Crystal; System; Theory; Remark; Result
an adlayer of SiF on Ir(211); 1.09 nm² cell; rev-vdW-DF2; "at best metastable in rev-vdW-DF2; a forced packing, past saturation"; work function of the adsorbate-covered surface at 12.8 per nm² 5.95 eV
CH₃C adlayer on the Mo(321) surface; 1.11 nm² surface supercell; rev-vdW-DF2; at best metastable in rev-vdW-DF2; "work function of the adsorbate-covered surface at 12.6 per nm² 3.42 eV; mean Bader charge per adsorbate at 12.6 per nm² -0.77 e"